Calculated properties

Within rev-vdW-DF2, the reaction Rh(cod)(Cp)* → Rh(cyclo[CCHCHCHCH])(cod)* + H* on Rh(111) precovered with 7.6 O per nm² (1.57 nm² cell, cod: 1,5-cyclooctadiene) (remark: this method missed its lab check on clean surfaces' barriers; the layer rearranges into a higher form than its reference, and a lower one may exist; the layer has a lower arrangement that the search missed; the search may have missed a lower arrangement of the layer) is found to have an E_a from the adsorbed reactant of 0.58 eV.
the reaction Ni(CH2CHCH)(Cp)* → Ni(Cp)* + CH2CHCH* on Al-terminated NiAl(100) was studied in optB88-vdW//rev-vdW-DF2 (remark: the same calculation in rev-vdW-DF2 missed its lab check; an earlier saddle may be higher), where its E_a from the adsorbed reactant equals 0.17 eV.